First-principles data

## MgCo2(PO4)2 in P21/c
r2SCAN+U results
number of electrons in occupied 3d states per Co atom: 7.2
band center ε_3d − E_VBM of occupied Co states: -2.38 eV
number of electrons in occupied 3p states per P atom: 1.0
band center ε_3p − E_VBM of occupied P states: -5.83 eV
number of electrons in occupied 2p states per O atom: 5.1
band center ε_2p − E_VBM of occupied O states: -3.64 eV

## NaTl2RhCl6 in Fm-3m, cubic
r2SCAN+rVV10 results
number of electrons in occupied 6s states per Tl atom: 2.0
band center ε_6s − E_VBM of occupied Tl states: -3.37 eV
number of electrons in occupied 6p states per Tl atom: 0.7
number of electrons in occupied 4d states per Rh atom: 7.6
band center ε_4d − E_VBM of occupied Rh states: -2.12 eV
number of electrons in occupied 3p states per Cl atom: 5.4